Computed values

r²SCAN run on W2TaNaSi6N12 [P-62m], temperature: 300 finished: lattice thermal conductivity in its best direction at 300 K by the Boltzmann equation in r2SCAN = 120.99 W/(m K), mean lattice thermal conductivity with one isotope of each element at 300 K by the Boltzmann equation in r2SCAN = 84.90 W/(m K), share of the heat-carrying phonons' scattering that is by four-phonon collisions at 300 K by the Boltzmann equation in r2SCAN = 5.8 %, free path beyond which half of the heat is carried at 300 K by the Boltzmann equation in r2SCAN = 135.0 nm, lattice thermal conductivity along a at 300 K by the Boltzmann equation in r2SCAN = 120.99 W/(m K), lattice thermal conductivity along b at 300 K by the Boltzmann equation in r2SCAN = 120.99 W/(m K)
r²SCAN run on zinc blende AlN, temperature: 300 finished: lattice thermal conductivity in its best direction at 300 K by the Boltzmann equation in r2SCAN = 312.86 W/(m K), mean lattice thermal conductivity with one isotope of each element at 300 K by the Boltzmann equation in r2SCAN = 313.18 W/(m K), share of the heat-carrying phonons' scattering that is by four-phonon collisions at 300 K by the Boltzmann equation in r2SCAN = 2.0 %, free path beyond which half of the heat is carried at 300 K by the Boltzmann equation in r2SCAN = 170.0 nm, lattice thermal conductivity along a at 300 K by the Boltzmann equation in r2SCAN = 312.86 W/(m K), lattice thermal conductivity along b at 300 K by the Boltzmann equation in r2SCAN = 312.86 W/(m K) [expt.: AlN (P63mc): thermal conductivity = 250 W/(m K) (ceramic)]
r²SCAN run on HfSnO4 [P21212] finished: lattice thermal conductivity in its best direction at 300 K by the Boltzmann equation in r2SCAN = 14.88 W/(m K)
r²SCAN run on YP3N6 [Fdd2], temperature: 300 finished: lattice thermal conductivity in its best direction at 300 K by the Boltzmann equation in r2SCAN = 11.32 W/(m K), mean lattice thermal conductivity with one isotope of each element at 300 K by the Boltzmann equation in r2SCAN = 10.04 W/(m K), share of the heat-carrying phonons' scattering that is by four-phonon collisions at 300 K by the Boltzmann equation in r2SCAN = 4.0 %, free path beyond which half of the heat is carried at 300 K by the Boltzmann equation in r2SCAN = 78.3 nm, lattice thermal conductivity along a at 300 K by the Boltzmann equation in r2SCAN = 10.05 W/(m K), lattice thermal conductivity along b at 300 K by the Boltzmann equation in r2SCAN = 11.32 W/(m K)